Simulation summary

At the DFT-r2SCAN level, largely disordered Ta3Sr on amorphous Al2O3 with 7 O/nm² between them (remark: a learned potential made the glass; this method failed its lab check) shows an eWF of 3.078 eV.
At the DFT-r2SCAN level, crystalline Tc3Nb on HfSiO4 (remark: a learned potential made the glass; this method failed its lab check) shows an eWF of 4.483 eV.